[r²SCAN] double perovskite Sr2NiReO6(001) slab, outermost layer Sr2O2, subsurface NiReO4: WF = 2.1 eV
[r2SCAN+rVV10] TlPtSe (C2/m, No. 12): density of states at the Fermi level with spin-orbit coupling = 0.17 per eV per atom
[r²SCAN] PdAu4(110) slab (C2/m, No. 12), outermost layer Au, subsurface Au and Pd: isotropic surface stress f (tensile positive) = 1.5 N/m
[r2SCAN+rVV10] BiTe2Br4(01-1) slab (P-1, No. 2), outermost layer 2 Br, subsurface TeBr2, from the bulk band edges: EA = 5.7 eV
[HSE06] CdZn4Te4Se (Imm2), (010) surface, ending in Zn over Te, Te, Zn and CdSe, from the bulk band edges: ionization energy = 5.6 eV
[r2SCAN+rVV10] Ca2ICl3 (C2/m, No. 12): dNN(Ca–Cl) = 2.72 Å, dNN(Ca–I) = 3.10 Å
[r2SCAN with HSE06 band edges] c-hafnium(IV) nitride, interstitial Hf (Hf_i) (remark: further charges may be stable): zero-phonon line energy E_ZPL for capture of a hole by the defect with charge +3 = 1.20 eV, lattice relaxation energy for hole capture by the +3 charge state = 0.34 eV, average vibrational quantum for hole capture by a center of charge +3 = 65 meV, crossing-point barrier for nonradiative multiphonon hole capture by the center in charge state +3 = 0.54 eV, Eem (radiative h⁺ capture, initial charge +3) = 0.86 eV, emission FWHM at 300 K for hole capture in charge state +3 = 0.38 eV
[r²SCAN] zinc-blende SiGe, H–vacancy defect pair (H_i–V_Ge), ordered mixed crystal (remark: v_Ge–H_i(0) can rearrange into a lower defect; v_Ge(-1) can rearrange into a lower defect): binding energy (V_Ge^- + H_i^+ -> (V_Ge-H_i)^0, energy cost of separating the pair) = 2.26 eV
[HSE06] CsBeAsO4(100) slab (Pna2_1, No. 33), outermost layer half a layer of Cs2O2, subsurface BeAs, 2 O, O, O, 2 O, BeAs and Cs2O2, from the bulk band edges: EA = 0.5 eV
[r2SCAN+rVV10] SrCd2As2(10-12) slab (P-3m1, No. 164), outermost layer As, subsurface Cd: isotropic surface stress f (tensile positive) = 0.2 N/m
[r2SCAN with HSE06 band edges] Bi2O3 (P21/c), O vacancy, site 4e at 0.22 0.56 0.57, in the growth that favours it most: formation energy at the VBM for charge state +2 = -2.79 eV, formation energy at the VBM for charge state +1 = -0.47 eV, formation energy at the VBM for charge state 0 = 1.43 eV, formation energy at the VBM for charge state -1 = 4.29 eV, formation energy at the VBM for charge state -2 = 6.51 eV
[HSE06] Bi12SnO20(310) slab (I23, No. 197), outermost layer Bi (out of Bi2O4), subsurface half a layer of O, O, 2 O, half a layer of O, BiO4 (out of Bi2O4) and Bi2O, from the bulk band edges: EA = 2.3 eV